DFT results

[vdW-DF-C09] Cd3Se2Te [I-4m2]: E_form = -0.4 eV atom⁻¹
[MS-B86bl] monoclinic Hf₂O₆W [#5] (remark: doubtful: it includes the strain energy of another functional's geometry): E_form = -2.5 eV atom⁻¹
[MS2] monoclinic O₂Y [#12] (remark: doubtful: it includes the strain energy of another functional's geometry): E_form = -3.2 eV atom⁻¹
[DFT-HSE06] ScTiAuGa [P4mm]: E_form = -0.5 eV atom⁻¹
[OFR2] orthorhombic Al₄PtRu₃ [#47]: E_form = -0.8 eV atom⁻¹
[r2SCAN+SOC] Ba3SrZn2Bi2Sb2 [Pm]: E_form = -1.0 eV atom⁻¹
[r2SCAN+D3(BJ)] CuIn2SbSe2 [I-4m2] (remark: doubtful: it includes the strain energy of another functional's geometry): E_form = -0.4 eV atom⁻¹
[MS-B86bl] hexagonal Al₆YZr₂ [#191]: E_form = -0.5 eV atom⁻¹
[DFT-HSE06] orthorhombic CuInSn [#46]: E_form = 0.0 eV atom⁻¹
[r2SCAN+SOC] tetragonal AgLaMg₅ [#123]: E_form = -0.1 eV atom⁻¹
[DFT (LDA)] monoclinic ordered Mo₀.₅W₀.₅S₃ [#12] (remark: doubtful: it includes the strain energy of another functional's geometry): E_form = -0.5 eV atom⁻¹
[DFT-PBEsol] MgSnPAs [I212121]: E_form = -0.3 eV atom⁻¹